Calculations on NiCa₂N₂ (I4/mmm, no. 139) (+1.2% shear strain between [001] and [110]) with PET-OMat-S (machine-learned potential) yield an energy relative to the unstrained cell of 0.226 meV/atom and a shear stress of 0.373 GPa. Calculations on ordered Ge₀.₅Si₀.₅O₂ (Fdd2, no. 43) (+1.5% uniaxial strain along [001]) with r²SCAN yield a hole mass (harmonic mean over directions) of 2.245 m_e, an energy relative to the unstrained cell of 0.720 meV/atom and a uniaxial stress, positive in tension of 1.119 GPa. Calculations on Ir₂FeV (Pmmm, no. 47) with rSCAN (remark: doubtful: it includes the strain energy of another functional's geometry) yield an energy of formation of -0.40 eV per atom. Calculations on AgPt₄Mg (F-43m, no. 216) with LDA (VWN) (remark: doubtful) yield a density of states within about 0.2 eV of the Fermi level of 0.482 states/eV per atom. Calculations on TaLi₂O₃ (C2/c, no. 15) with HSE06 (remark: doubtful: it includes the strain energy of another functional's geometry) yield an energy of formation of -2.41 eV per atom. With PET-OMat-S (machine-learned potential), we obtain for CuCo₃TiTa (R3m, no. 160) a lowest optical phonon at the zone centre (negative if imaginary) of -44.95 cm⁻¹. With PET-MAD-S 1.6 (machine-learned potential), we obtain for SnCd5S2Se4 (C2/m) a lowest optical phonon at the zone centre (negative if imaginary) of 40.86 cm⁻¹. Calculations on AlGaIn₅N₇ (R3m, no. 160) (-1.5% uniaxial strain along [0001]) with GFN1-xTB (tight binding) yield an energy relative to the unstrained cell of 1.151 meV/atom and a uniaxial stress, positive in tension of -1.865 GPa. With SevenNet-l3i5 (machine-learned potential), we obtain for CuUCsSe₃ (Cmcm, no. 63) (+1.5% biaxial strain in the (100) plane) an energy relative to the unstrained cell of 2.305 meV/atom and a mean in-plane stress, positive in tension of 0.796 GPa. Calculations on VB₂ (R-3m, no. 166) (on the lattice of CrB2) with r²SCAN yield a density of states within about 0.2 eV of the Fermi level of 0.153 states/eV per atom. Calculations on Ga2PSb (P3m1) (P3m1 order with 12% unlike pairs) with PBEsol yield an energy of formation of -0.18 eV per atom. With r²SCAN, we obtain for Ni₄CoPd₄ (I4/mmm, no. 139) a density of states within about 0.2 eV of the Fermi level of 0.882 states/eV per atom, a spin polarisation near the Fermi level of -71.63 % and a largest spin moment on one atom of 2.167 μB.